Within ωB97M-V//r2SCAN+rVV10, an inhibitor layer of 1,2-ethanedithiol (bound by ethanedithiol → C2H5S2* + H*, opening a bond of the surface) on amorphous SiO2 surface with an OH density of 4.1 nm⁻² (1.45 nm² of surface per supercell) (remark: r2SCAN+rVV10 missed its lab check on layers' densities and losses; one patch of a glass that a learned potential made; sensitive to the site; the slab has a lower form; this layer may not form) is found to have a saturation coverage (until sites run out or further molecules gain over 1.3 eV less than the first) of 3.4 molecules per nm².